Simulation summary

Task: estimate the optB88-vdW//rev-vdW-DF2 result for the reaction Mo(C6H6)(CO)* → Mo(CO)* + C6H6* on Mo(110) precovered with 8.0 O per nm² (1.12 nm² cell) (remark: the same calculation in rev-vdW-DF2 missed its lab check on clean surfaces' barriers; the layer rearranges into a higher form than its reference, and a lower one may exist; the barrier may be too high, as the path starts above the reactants' lowest state; only an estimate, as no saddle converged).
Answer: activation energy from the adsorbed reactant 1.99 eV and reverse activation energy relative to the separately adsorbed products 1.29 eV

Task: estimate the PBE0-D3(BJ)//ωB97X-D3(BJ) result for the reaction TiCl2(NH2)2(g) + e⁻ → TiCl(NH2)2⁻(g) + Cl(g) (remark: not checked against measurements; a ground state's spin is unsure).
Answer: thermochemical threshold Eth(0 K) 3.67 eV

Q: What does rev-vdW-DF2//r²SCAN+rVV10 give for the reaction O-H* + Ru(EtCp)2 → O-Ru(EtCp)* + EtCpH (Ru(EtCp)2 = bis(ethylcyclopentadienyl)ruthenium) at a full inhibitor layer of hexamethyldisilazane (bound by SiMe3(NHSiMe3) + H* → SiC3H9* + SiC3H11N; 2.8 per nm²) on amorphous SiO2 with 4.1 OH per nm² (1.45 nm² cell) (remark: not checked against measurements; from a constrained structure, not a true saddle; one patch of a glass that a learned potential made; the slab has a lower form)?
A: The TS energy relative to separated reactants is 5.01 eV and the activation barrier relative to the adsorbed state is 5.49 eV.

Task: estimate the DFT-HSE06 result for a defect pair of a H interstitial defect and a Mg substitutional on Si in 4H-SiC (4H polytype, charge +1, spin 1, on the quasi-cubic site of Si, about Cs symmetry, nucleus: Si with 4 C at 1.85 to 1.88 Å, 1.85 Å from the atom with the most spin, mean of 2 alike) (remark: the isotropic part lacks core polarization).
Answer: ²⁹Si isotropic hf coupling (Axx + Ayy + Azz)/3 13.5 MHz and anisotropic ²⁹Si hyperfine constant b (A∥ = a + 2b) 0.22 MHz